Calculated properties

TiRu (#221), vacancy-mediated migration of iron, Ru-site substitutional–vacancy pair, vacancy also on the Ru site; optB86b-vdW on r²SCAN geometries; local magnetic moment on Fe in the transition state 0 μB